r2SCAN+rVV10 run on (101) surface of α-cristobalite SiO2 with 4.9 Q³ silanols/nm², band of the O-H stretch of hydrogen-bonded OH bonded to Si (the lower in wavenumber of 2 such; one mode per cell) at the reacting site after the step O-H* + SiMe3(NC4H8) → O-SiMe2(NC4H8)* + CH4, A_cell = 1.6 nm² (remark: not checked against measurements; the product may have lower forms) finished: infrared band strength per cell for out-of-plane polarisation = 1200 km/mol